DFT results

When the band of the Mo-O stretch of OH bonded to Mo (mixed with the motion of the slab's own bonds; one mode per cell) at the reacting site after the step O-MoCl4* + H2O → O-MoCl3(OH)* + HCl (earlier: MoCl5 binds at O-H and loses Cl as HCl) on α-cristobalite SiO2(101) surface with 4.9 single silanol groups per nm² (slab model with a cell area of 1.6 nm²) is calculated with rev-vdW-DF2 (remark: the product may have lower forms), the d_avg of the bonds involved in the stretching mode is 1.871 Å. We ran r2SCAN+rVV10 on the band of the antisymmetric N-H stretch of weakly hydrogen-bonded NH2 bonded to Si (4 modes per cell) at the reacting site after the step N-H* + MoF6 → N-MoF5* + HF on β-Si3N4(0001) (NH2: 6.0 nm⁻², NH: 6.0 nm⁻²) (slab model with a cell area of 1.5 nm²) (remark: the product may have lower forms) and found that its d_avg of the bonds involved in the stretching mode is 1.010 Å, its Cartesian harmonic force constant k coupling the two atoms along their bond is 42.4 eV/Å² and its hydrogen-bond length from H to F or N is 2.34 Å. We ran rev-vdW-DF2 on the band of the Ge-Si stretch of SiH2 bonded to Ge and Si (mixed with the rock of SiH2 bonded to Ge and Si; rock of SiH3 bonded to Si; 2 modes per cell) at the reacting site after the step Si2H6(g) → Si2H5* + H* (at neighbouring atoms of two dimers in one row (bare Si and bare Ge)) on clean Si(001)-2×1 (2.4 nm² cell) (remark: the product may have lower forms) and found that its d_avg of the bonds involved in the stretching mode is 2.389 Å. We ran rev-vdW-DF2 on the band of the antisymmetric N-H stretch of NH2 bonded to Al (one mode per cell) at the reacting site after the step N-H* + Hf(NEtMe)4 → N-Hf(NEtMe)3* + HNEtMe on (10-10) face of AlN whose topmost Al atoms each carry one NH2 and whose topmost N atoms each carry one H (slab model with a cell area of 0.9 nm²) (remark: the product may have lower forms) and found that its d_avg of the bonds involved in the stretching mode is 1.021 Å.